Simulation summary

Crystal & Symmetry & Method & Result & observed \\
\hline
ilmenite MgO₃Ti & - & r2SCAN shifted to the HSE06 gap & n⊥c (λ = 589 nm) 2.16; refractive index nc at 589 nm 1.98 & refractive index 2.31 (geikielite, at 589 nm, in the basal plane), refractive index 1.95 (geikielite, single crystal, along c, natural mineral) \\
monoclinic AlBr₃ & C2/m & r2SCAN+rVV10 shifted to the HSE06 gap & n(589 nm, E ⊥ ab) 1.95; refractive index at 589 nm for light polarized along a 2.00; refractive index nb at 589 nm 2.00 & - \\
monoclinic Ca₃P₄U & P2/c & r2SCAN shifted to the HSE06 gap with spin–orbit coupling & refractive index (589 nm, 32° from c) 3.59; refractive index nb at 589 nm 3.76; refractive index n at 52° from [100] (λ = 589 nm) 3.87 & - \\
monoclinic Br₄MnTl₂ & P2₁/m & r2SCAN+U+rVV10 shifted to the HSE06 gap & refractive index nb at 589 nm 2.07; refractive index nearly perpendicular to (100) at a wavelength of 589 nm 2.11; refractive index (589 nm, 3° from c) 2.18 & - \\
KYbFeO3 & Cmcm & r2SCAN+U shifted to the HSE06 gap & refractive index at 589 nm for light polarized along a 2.05; refractive index nb at 589 nm 1.79; refractive index nc at 589 nm 2.00 & - \\
trigonal F₆GaPbRb & P312 & r2SCAN shifted to the HSE06 gap & n⊥c (λ = 589 nm) 1.52; refractive index nc at 589 nm 1.49 & - \\
PrMoO4Br & P-1 & r2SCAN shifted to the HSE06 gap & refractive index at 589 nm for light polarized at 3° to b 1.93; refractive index nearly perpendicular to (100) at a wavelength of 589 nm 2.06; refractive index (589 nm, 18° from c) 2.11 & - \\
rhombohedral CaO₆SnY₂ & R3̄ & r2SCAN shifted to the HSE06 gap & n⊥c (λ = 589 nm) 1.92; refractive index nc at 589 nm 1.88 & - \\
GaHPo & Cm & r2SCAN shifted to the HSE06 gap with spin–orbit coupling & refractive index nc at 589 nm 2.98; refractive index at 589 nm for light polarized along a 3.68; refractive index nb at 589 nm 3.69 & - \\
orthorhombic HgC₄N₂H₄Cl₂ & Imma & r2SCAN+rVV10 shifted to the HSE06 gap & refractive index at 589 nm for light polarized along a 2.06; refractive index nb at 589 nm 1.78; refractive index nc at 589 nm 1.98 & - \\
trigonal CsI₆RbTc & P312 & r2SCAN+rVV10 shifted to the HSE06 gap & n⊥c (λ = 589 nm) 2.33; refractive index nc at 589 nm 2.66 & - \\
yavapaiite-type BaGeO₈P₂ & - & r2SCAN shifted to the HSE06 gap & refractive index nearly perpendicular to (100) at a wavelength of 589 nm 1.66; refractive index nb at 589 nm 1.66; refractive index (589 nm, 3° from c) 1.69 & - \\
tetragonal Ag₂CoI₄ & I4̄2m & r2SCAN+U+rVV10 shifted to the HSE06 gap & n⊥c (λ = 589 nm) 2.22; refractive index nc at 589 nm 2.24 & - \\
triclinic ordered Sr₀.₅Ca₁.₅LaSbO₆ & P1 & r2SCAN shifted to the HSE06 gap & refractive index (589 nm, 8° from c) 1.91; refractive index at 589 nm for light polarized at 24° to b 1.93; refractive index n at 25° from [100] (λ = 589 nm) 1.93 & - \\
monoclinic CaO₈P₂Ti & C2/c & r2SCAN shifted to the HSE06 gap & refractive index n at 53° from [100] (λ = 589 nm) 1.82; refractive index nb at 589 nm 1.82; refractive index (589 nm, 25° from c) 1.90 & - \\
rhombohedral ISrTeTl & R3m & r2SCAN+rVV10 shifted to the HSE06 gap & n⊥c (λ = 589 nm) 2.56; refractive index nc at 589 nm 2.57 & - \\
RbNaTlSb & R3m & r2SCAN+rVV10 shifted to the HSE06 gap & n⊥c (λ = 589 nm) 4.60; refractive index nc at 589 nm 2.74 & - \\
monoclinic C₁₄H₁₇NO₂ & P2₁ & r2SCAN+rVV10 shifted to the HSE06 gap & refractive index nb at 589 nm 1.67; refractive index n at 36° from [100] (λ = 589 nm) 1.71; refractive index (589 nm, 20° from c) 1.73 & - \\
monoclinic NaSbSe₂ & C2/c & r2SCAN+rVV10 shifted to the HSE06 gap & refractive index n at 12° from [100] (λ = 589 nm) 3.53; refractive index nb at 589 nm 3.54; refractive index (589 nm, 22° from c) 4.07 & - \\
BiSbTe3 & P2/m & r2SCAN+rVV10 shifted to the HSE06 gap & refractive index nb at 589 nm 5.97; refractive index at 589 nm for light polarized along a 5.80; n(589 nm, E ⊥ ab) 7.69 & - \\
trigonal Cl₂La₂Si & P3̄m1 & r2SCAN+rVV10 shifted to the HSE06 gap & n⊥c (λ = 589 nm) 2.08; refractive index nc at 589 nm 3.51 & - \\
trigonal Ac₃B₂LiO₈ & P3̄m1 & r2SCAN shifted to the HSE06 gap & n⊥c (λ = 589 nm) 1.96; refractive index nc at 589 nm 2.00 & - \\
C34H22F4 & P-1 & r2SCAN+rVV10 shifted to the HSE06 gap & refractive index at 589 nm for light polarized at 4° to b 1.71; refractive index n at 45° from [100] (λ = 589 nm) 1.99; refractive index (589 nm, 38° from c) 2.31 & - \\
rhombohedral Ba₂GaNbO₆ & R3̄m & r2SCAN shifted to the HSE06 gap & n⊥c (λ = 589 nm) 2.11; refractive index nc at 589 nm 2.14 & - \\